Simulation summary

Within PBEsol, non-polar orthorhombic (Pbcn) HfO2 (clamped to the polar phase's (001) plane at -3% biaxial strain, in its own lowest orientation) (remark: not checked against measurements) is found to have a total energy difference with respect to the Pca2_1 ferroelectric film of -5.6 meV per formula unit.